{"formula": "zinc(II) oxide", "case": "Li_Zn-V_Zn complex, charge -2, spin 1/2, about C1 symmetry, nucleus: Li with 4 O at 1.92 to 1.98 Å, part of the defect, 1.98 Å from the atom with the most spin", "xc": "HSE06 hybrid DFT", "smallest-magnitude principal value of the ⁷Li hyperfine tensor [MHz]": 2.90, "intermediate-magnitude principal value of the ⁷Li hyperfine tensor [MHz]": -5.77, "A(⁷Li) principal value (largest in magnitude) [MHz]": -6.56}
{"formula": "IGZO", "sg": "P2/m, #10", "case": "Li_Zn-N_O complex, Ga and Zn ordered in rows, charge -1, spin 1/2, on the O site with 2 Ga and 2 Zn at a mean 2.03 Å, about Cs symmetry, nucleus: Li with 4 O at 1.89 to 2.03 Å, part of the defect, 2.57 Å from the atom with the most spin", "xc": "HSE06 hybrid DFT", "smallest-magnitude principal value of the ⁷Li hyperfine tensor [MHz]": -2.78, "intermediate-magnitude principal value of the ⁷Li hyperfine tensor [MHz]": -2.88, "A(⁷Li) principal value (largest in magnitude) [MHz]": 3.31}
{"formula": "c-indium(III) oxide", "case": "Li_In, charge -1, spin 1/2, on the In site with 6 O at a mean 2.19 Å, about C1 symmetry, nucleus: Li with 3 O at 1.92 to 2.33 Å, part of the defect, 2.78 Å from the atom with the most spin", "xc": "HSE06 hybrid DFT", "remark": "this charge is never the stable one", "smallest-magnitude principal value of the ⁷Li hyperfine tensor [MHz]": 0.98, "intermediate-magnitude principal value of the ⁷Li hyperfine tensor [MHz]": -3.04, "A(⁷Li) principal value (largest in magnitude) [MHz]": -3.21}